First-principles data

unsaturated Si bond (backing atoms Ge, Ge, O) in the vicinity of the boundary between HfO2/SiO2 and Si0.75Ge0.25(001) constrained to the Si in-plane lattice parameter, 0.4 Å into the Si0.75Ge0.25 from interface 4, the lower (001) face of Si0.75Ge0.25 against SiO2, total charge 0, reaction: among the atoms of Si-H + HCl, a step that breaks Si-H, O-H and Hf-Cl and forms Si-Cl and H-H; RPBE (remark: one path at one site in one model; the products have a lower arrangement; not checked against measurements); E_final − [E(isolated neutral passivated site) + E(HCl, gas)]: 0.27 eV